Calculated properties

According to r²SCAN on HSE06 geometries, a complex of a Ge dopant on an Y site and an O interstitial in cubic Y2O3 (space group Ia-3) (charge +2, spin 1/2, on the Y site with 6 O at a mean 2.28 Å, about C1 symmetry, nucleus: O with 4 Y at 2.23 to 2.34 Å, 2.73 Å from the atom with the most spin) has an eQV_zz/h at the ¹⁷O nucleus of 1.00 MHz and a spin density integrated over the atom's Voronoi cell of 0.079 electrons. At the r²SCAN on HSE06 geometries level, La on Hf's site next to Ta on Hf's site in monoclinic HfO2 (space group P21/c) (charge +1, spin 1/2, about C1 symmetry, nucleus: O with 2 Hf at 2.04 to 2.09 Å, 1 O at 2.09 Å and 1 La at 2.35 Å, with the most spin) shows an eQV_zz/h at the ¹⁷O nucleus of -7.09 MHz and a spin density integrated over the atom's Voronoi cell of 0.449 electrons. At the r²SCAN on HSE06 geometries level, a complex of a Ga dopant on an Al site and a N dopant on an O site in theta-Al2O3 (charge 0, spin 1/2, on the Al site with 4 O at a mean 1.77 Å and the O site with 3 Al at a mean 1.79 Å, about C1 symmetry, nucleus: O with 3 Al at 1.76 to 1.88 Å, 2.9 Å from the atom with the most spin) shows an eQV_zz/h at the ¹⁷O nucleus of 3.50 MHz and a spin density integrated over the atom's Voronoi cell of 0.024 electrons. According to DD-PBE0 on HSE06 geometries, an Ag dopant on a Ga site in beta-Ga2O3 (space group C2/m) (charge +1, spin 1/2, on the Ga site with 6 O at a mean 2.00 Å, about C1 symmetry, nucleus: O with 2 Ga at 1.87 to 2.00 Å and 1 Ag at 2.00 Å, 3.23 Å from the atom with the most spin) (remark: the sign means little, as η is near 1) has an eQV_zz/h at the ¹⁷O nucleus of 8.39 MHz. At the DD-PBE0 on HSE06 geometries level, a complex of a Ga dopant on a Ti site and an O monovacancy in rutile TiO2 (space group P4_2/mnm) (charge 0, spin 1/2, about C1 symmetry, nucleus: O with 3 Ti at 1.86 to 2.02 Å, 2.02 Å from the atom with the most spin) (remark: the defect's images may have set the spin's place; the sign means little, as η is near 1) shows an eQV_zz/h at the ¹⁷O nucleus of -1.20 MHz. According to r²SCAN on HSE06 geometries, Ga on Hf's site next to Sc on Hf's site in HfZrO4 (space group Pc) (polar orthorhombic phase, Hf and Zr in alternate (001) planes, charge -1, spin 1/2, about C1 symmetry, nucleus: O with 1 Sc at 2.05 Å, 1 Zr at 2.11 Å and 1 Hf at 2.17 Å, 2.69 Å from the atom with the most spin) (remark: this charge is never the stable one) has an eQV_zz/h at the ¹⁷O nucleus of 1.56 MHz and a spin density integrated over the atom's Voronoi cell of 0.083 electrons. At the r²SCAN on HSE06 geometries level, N on O's site next to Ta on Zr's site in monoclinic ZrO2 (space group P21/c) (charge +1, spin 1/2, on the O site with 3 Zr at a mean 2.09 Å, about C1 symmetry, nucleus: O with 1 Ta at 1.93 Å and 2 Zr at 2.17 to 2.24 Å, 2.67 Å from the atom with the most spin) (remark: this charge is never the stable one) shows an eQV_zz/h at the ¹⁷O nucleus of -1.43 MHz and a spin density integrated over the atom's Voronoi cell of 0.063 electrons. According to r²SCAN on HSE06 geometries, a complex of a Hf dopant on a Si site and Cu in an interstitial position in alpha-quartz SiO2 (space group P3_221) (charge +2, spin 1/2, about C1 symmetry, nucleus: O with 2 Si at 1.65 to 1.66 Å and 1 Cu at 2.24 Å, 2.24 Å from the atom with the most spin) (remark: the sign means little, as η is near 1) has an eQV_zz/h at the ¹⁷O nucleus of -4.31 MHz. At the r²SCAN on HSE06 geometries level, a Cd dopant on a Mg site in MgO (charge +1, spin 1/2, about D2h symmetry, nucleus: O with 6 Mg at 2.07 to 2.12 Å, 2.94 Å from the atom with the most spin, mean of 4 alike) shows an eQV_zz/h at the ¹⁷O nucleus of 0.15 MHz and a spin density integrated over the atom's Voronoi cell of 0.011 electrons.